Computed values

| Compound | Case | Method | Remark | Result |
|---|---|---|---|---|
| Si(001)-(2×1):H surface with SB steps of the nonrebonded type, bare only at the reaction site | reaction SiH3Cl(g) → SiH3* + Cl* (dissociative adsorption) at two neighbouring atoms of a step's edge (bare Si and bare Si), 4.73 nm² cell | RPBE//r²SCAN+rVV10 | not checked against measurements | precursor-state adsorption energy before reaction (negative = bound) 0.24 eV; energy of the product relative to the separated reactants -1.51 eV |
| SiO2(0001) (α-quartz) with a surface hydroxyl density of 9.7 nm⁻² in the form of geminal silanols | etch step (*O)2Si(OH)2 + COF2(g) → (*O)2SiF(OH) + COF(OH)(g) (COF2 replacing OH), 1.44 nm² cell | r²SCAN+rVV10 | not checked against measurements | adsorption energy of the unreacted molecule (negative = exothermic) -0.35 eV; E_rxn, isolated reactants to isolated products -0.49 eV; ΔE from separated reactants to adsorbed products, prior to desorption -1.30 eV; desorption energy of the product molecule 0.81 eV |